AlAsSiS, Ga_{Al} center in a sheet, 1 out of 12
functional: GAM
computed widest DOS gap near the Fermi level EF: 2.223 eV
computed gap between the highest occupied and lowest unoccupied levels: 2.223 eV

Pt3Ag2 in P-3m1, (10-10) surface, 9.5 Å film
functional: SOGGA
near-Fermi-level density of states (DOS, window half-width ≈ 0.2 eV): 0.857 states/eV per atom

MnNi2 in I41/amd, (101) surface, 10.4 Å film
functional: PBEsol
surface energy per unit area: 2.6 J/m²

RuB, thin film exposing the (11-20) face, around 7 angstroms thick, outermost ruthenium swapped out for iron
functional: PBEsol
mean NN distance: 1.973 Å
height difference Δz between the highest and lowest atoms: 5.442 Å
nearest-neighbour separation between a substitutional atom and the host film: 1.935 Å